Crystal & Symmetry & Method & Calculated band gap [eV] \\
\hline
tetragonal LiBeGe (lithium beryllium germanide) & P4/nmm & r2SCAN & 0.00 \\
hexagonal KCs₃HBr₅ & P6̄2m & r²SCAN+rVV10 & 5.06 \\
monoclinic NaAsTe₂ & C2 & GW (G0W0 from r²SCAN) & 1.15 \\
ThAsS & P4/nmm & LDA & 0.00 \\
tetragonal Sr₂SiP₄ & I4̄2d & HSE06 & 1.44 \\
Li2PbMnF6 & R3 & r²SCAN+U & 4.30 \\
WP2H & R-3m & HSE06 & 0.91 \\
tetragonal RbHS & P4/nmm & HSE06 & 4.08 \\